DFT results

r2SCAN+rVV10 with HSE06 band edges predicts that I4/mmm Pt2Si(112) on Pnma Sb2S3(100) (remark: this method failed a lab check: a barrier's change between two metals on one substrate) has an electron barrier of 0.65 eV and a hole barrier of 1.14 eV.